We ran detailed balance with unit sticking on r2SCAN+rVV10//rev-vdW-DF2 on Al(CH3CH(CH2)CH3)2I adsorbed on Al/Cu-terminated η2-CuAl(001) (axes b < c < a) (remark: the same calculation in rev-vdW-DF2 missed its lab check on binding energies) and found that its log10 of the desorption rate constant in s⁻¹ (200 °C) is -3.4, its log10 of the desorption rate constant in s⁻¹ (300 °C) is 0.5 and its log10 of the desorption rate constant in s⁻¹ (400 °C) is 3.1.
We ran detailed balance with unit sticking on RPBE//rev-vdW-DF2 on AlH(CH3)2 adsorbed on Al-terminated NiAl(100) (remark: the same calculation in rev-vdW-DF2 missed its lab check on binding energies; some starts fell apart, so it may be short-lived) and found that its log10 of the desorption rate constant in s⁻¹ (200 °C) is 2.8, its log10 of the desorption rate constant in s⁻¹ (300 °C) is 5.3 and its log10 of the desorption rate constant in s⁻¹ (400 °C) is 7.1.
We ran detailed balance with unit sticking on r2SCAN+rVV10//rev-vdW-DF2 on CH3F adsorbed on the Si-terminated Mo5Si3(110) surface (remark: the same calculation in rev-vdW-DF2 missed its lab check on binding energies) and found that its log10 of the desorption rate constant in s⁻¹ (200 °C) is 11.6, its log10 of the desorption rate constant in s⁻¹ (300 °C) is 11.9 and its log10 of the desorption rate constant in s⁻¹ (400 °C) is 12.1.
We ran detailed balance with unit sticking on rev-vdW-DF2 on Al(N(CH3)2)2(Me-amd) adsorbed on Al-terminated θ-CuAl2(001) (Me-amd: N,N'-dimethylacetamidinate) (remark: this method missed its lab check on binding energies) and found that its log10 of the desorption rate constant in s⁻¹ (300 °C) is 1.7.
When SiH2F2(ads) on Ti5Si3(0001) with Si/Ti termination is calculated with detailed balance with unit sticking on optB88-vdW//rev-vdW-DF2 (remark: the same calculation in rev-vdW-DF2 missed its lab check on binding energies; the program warned about an electronic state), the log10 of the desorption rate constant in s⁻¹ (200 °C) is -6.2, the log10 of the desorption rate constant in s⁻¹ (300 °C) is -2.1 and the log10 of the desorption rate constant in s⁻¹ (400 °C) is 0.7.
When HiPr-amd adsorbed on Al-terminated Ni2Al3(10-11) (HiPr-amd: N,N'-diisopropylacetamidine) is calculated with detailed balance with unit sticking on optB88-vdW//rev-vdW-DF2 (remark: the same calculation in rev-vdW-DF2 missed its lab check on binding energies), the log10 of the desorption rate constant in s⁻¹ (200 °C) is -4.5, the log10 of the desorption rate constant in s⁻¹ (300 °C) is -0.1 and the log10 of the desorption rate constant in s⁻¹ (400 °C) is 2.9.
When iPr-dad adsorbed on Ni/Si-terminated NiSi(010) (axes b < a < c) (iPr-dad: 1,4-diisopropyl-1,4-diazabutadiene) is calculated with detailed balance with unit sticking on RPBE//rev-vdW-DF2 (remark: the same calculation in rev-vdW-DF2 missed its lab check on binding energies; may include a sideways shift of the top layer, which this method favours), the log10 of the desorption rate constant in s⁻¹ (200 °C) is 7.2, the log10 of the desorption rate constant in s⁻¹ (300 °C) is 9.4 and the log10 of the desorption rate constant in s⁻¹ (400 °C) is 10.9.
We ran detailed balance with unit sticking on r2SCAN+rVV10//rev-vdW-DF2 on Rh(acac)(cod) adsorbed on Rh(100) (acac: acetylacetonate, cod: 1,5-cyclooctadiene) (remark: the same calculation in rev-vdW-DF2 missed its lab check on binding energies; some starts fell apart, so it may be short-lived) and found that its log10 of the desorption rate constant in s⁻¹ (200 °C) is -23.5, its log10 of the desorption rate constant in s⁻¹ (300 °C) is -15.9 and its log10 of the desorption rate constant in s⁻¹ (400 °C) is -10.7.
We ran detailed balance with unit sticking on rev-vdW-DF2 on adsorbed Al(Me-amd)(CH3)2 on the (10-15) facet of Ru (Me-amd: N,N'-dimethylacetamidinate) (remark: this method missed its lab check on binding energies; some starts fell apart, so it may be short-lived) and found that its log10 of the desorption rate constant in s⁻¹ (400 °C) is -1.5.
We ran detailed balance with unit sticking on optB88-vdW//rev-vdW-DF2 on EtCpH adsorbed on Al/Ru-terminated RuAl(110) (EtCpH: 1-ethylcyclopentadiene) (remark: the same calculation in rev-vdW-DF2 missed its lab check on binding energies) and found that its log10 of the desorption rate constant in s⁻¹ (200 °C) is -2.7, its log10 of the desorption rate constant in s⁻¹ (300 °C) is 1.0 and its log10 of the desorption rate constant in s⁻¹ (400 °C) is 3.6.
When HfF3 bound to the Si-terminated (210) face of HfSi (unit cell with b < c < a) is calculated with detailed balance with unit sticking on RPBE//rev-vdW-DF2 (remark: the same calculation in rev-vdW-DF2 missed its lab check on binding energies), the log10 of the desorption rate constant in s⁻¹ (200 °C) is -6.7, the log10 of the desorption rate constant in s⁻¹ (300 °C) is -2.5 and the log10 of the desorption rate constant in s⁻¹ (400 °C) is 0.4.
We ran detailed balance with unit sticking on r2SCAN+rVV10//rev-vdW-DF2 on cyclo[C(CH3)(SiH3)CHCHCHCH] species on Si-terminated ZrSi2(021) (indexed in the c < a < b cell) (remark: the same calculation in rev-vdW-DF2 missed its lab check on binding energies) and found that its log10 of the desorption rate constant in s⁻¹ (200 °C) is 4.0, its log10 of the desorption rate constant in s⁻¹ (300 °C) is 6.7 and its log10 of the desorption rate constant in s⁻¹ (400 °C) is 8.6.
When Al(CH3CH(CH2)CH3)2Cl adsorbed at the Al termination of D0₂₃ ZrAl3(110) is calculated with detailed balance with unit sticking on rev-vdW-DF2 (remark: this method missed its lab check on binding energies; some starts fell apart, so it may be short-lived), the log10 of the desorption rate constant in s⁻¹ (200 °C) is 1.9, the log10 of the desorption rate constant in s⁻¹ (300 °C) is 4.9 and the log10 of the desorption rate constant in s⁻¹ (400 °C) is 6.9.
When SiH3N(CH3)2 on the Sc/Si-terminated ScSi(010) surface (c < a < b setting) is calculated with detailed balance with unit sticking on optB88-vdW//rev-vdW-DF2 (remark: the same calculation in rev-vdW-DF2 missed its lab check on binding energies; some starts fell apart, so it may be short-lived), the log10 of the desorption rate constant in s⁻¹ (200 °C) is 0.5, the log10 of the desorption rate constant in s⁻¹ (300 °C) is 3.7 and the log10 of the desorption rate constant in s⁻¹ (400 °C) is 5.8.